DFT results

the study of a defect (r2SCAN, against HSE06's band edges) predicts that an interstitial sodium atom in orthorhombic Cd₄Se₃S [Pmn2₁] has a formation energy of the defect with the Fermi level at mid-gap, under growth conditions that favour it of -0.31 eV and an interstitial E_f at E_F = E_g/2 (elemental chemical potential) of -1.53 eV.
the study of a defect (r2SCAN, against HSE06's band edges) predicts that interstitial Fe in Cu2HgGeSe2S2 [C2] has a formation energy of the defect with the Fermi level at mid-gap, under growth conditions that favour it of 1.63 eV.
the study of a defect (r2SCAN, against HSE06's band edges) gives Si on P's site in zinc-blende BP [F-43m] a formation energy of the defect with the Fermi level at mid-gap, under growth conditions that favour it of 0.77 eV.
the study of a defect (r2SCAN+rVV10, against HSE06's band edges) gives an interstitial hydrogen atom in tetragonal Rb₂US₄ [I4/mmm] a formation energy of the defect with the Fermi level at mid-gap, under growth conditions that favour it of 0.28 eV.